First-principles data

| crystal | symmetry | system | theory | calculated band gap [eV] |
|---|---|---|---|---|
| Ir₂Mo | Cmcm | - | vdW-DF3-opt1 | 0.00 |
| MgCuAgSiTe₄ | I4̄ | - | r2SCAN+rVV10 | 1.00 |
| Fe₂CaSi₂ | I4/mmm | uniaxial ε_[100] = +2%, ε_⊥ = 0 | HSE12 | 0.00 |
| CoMn₅ | P6̄2m | - | HSE06 | 0.00 |
| ZnCu₂GeTe₂S₂ | Fmm2 | - | r2SCAN | 0.00 |
| Lu2S2O6ClF | Pm | - | HSE06 | 6.59 |
| InAlY₂O₆ | Cm | - | r2SCAN+D3(BJ)-ATM | 3.30 |
| SrBa₂S₃ | P3̄m1 | - | SOGGA11-X | 4.94 |
| CoRuHfP₂ | I4̄m2 | - | HISS+SOC | 0.00 |
| AlGaPbSe₄ | P4/nbm | - | r2SCAN+rVV10 | 1.50 |
| Ca2AsI | R-3m | - | LDA | 1.20 |
| ZnCu₂Sc₃ | P4/mmm | - | HSE06 | 0.00 |